Computed values

Within r2SCAN shifted to the HSE06 gap, K₃Tb₂ErO₆ (C2/m) is found to have a refractive index n for 589 nm light polarised normal to (001) of 1.78, a refractive index for 589 nm light polarised parallel to the a-axis of 1.86 and a b-axis refractive index at 589 nm of 1.86.
Within r2SCAN+rVV10, SbBO₃ (P2₁/c) is found to have a formation energy relative to the convex hull of 34 meV per atom, a cohesion energy of 5.53 eV per atom, a ρ_calc of 4.60 g/cm^3 and a formation energy E_f calculated with spin–orbit coupling (SOC) of -1.989 eV per atom.
HfNiRhAl (F-43m) was studied in r²SCAN, where its absolute local spin moment on Ni including SOC equals 0.47 μ_B.
TiCuAuIn (F-43m) was studied in r²SCAN, where its colour parameter L* equals 69, its a* value equals 7, its b* equals -8 and its C*_ab equals 10.